DFT results

PET-OMat-S (machine-learned potential) predicts that NaCuS (P63/mmc) has a heat of formation of -0.7 eV/atom.
PET-OMat-S (machine-learned potential) gives SnSr2Se3 (P-3m1) a heat of formation of -1.5 eV/atom.
LDA predicts that Sr2NiZnN (P4/mmm) has a heat of formation of -0.5 eV/atom.
mBEEF gives ZnAu5Sr (I-4m2) a heat of formation of -0.5 eV/atom.
r²SCAN gives Sr3CaGa2 (P4/mmm) a heat of formation of -0.3 eV/atom.
HSE gives Pt8NiFe (P2/m) (remark: doubtful) a heat of formation of -0.2 eV/atom.
r²SCAN+SOC gives Zn2Hf (P-3m1) a heat of formation of -0.1 eV/atom.
MACE-MPA-0 (machine-learned potential) predicts that GaRuSr (P4/nmm) has a heat of formation of -0.3 eV/atom.
HSE predicts that TcCsRb2O4 (I-4) has a heat of formation of -1.6 eV/atom.
r²SCAN gives MgBa2SeO6 (Fm-3m) a heat of formation of -2.2 eV/atom.
r²SCAN+SOC gives Ta3WC4 (Amm2) a heat of formation of -0.1 eV/atom.
RPA@r²SCAN predicts that TiCdGa2 (P4/mmm) has a heat of formation of -0.2 eV/atom.
MACE-MPA-0 (machine-learned potential) predicts that Fe6MoCr2Si3 (Immm) has a heat of formation of -0.2 eV/atom.
In experiments on PtAl (P213), the formation enthalpy is -47.95 kcal/mol (298 K). r²SCAN gives PtAl (Pmma) a heat of formation of -1.0 eV/atom.
optB88-vdW gives Sn2CdPtBa (Imm2) a heat of formation of -0.6 eV/atom.
rVV10 predicts that Sn3S2Se4 (P3m1) has a heat of formation of -0.4 eV/atom.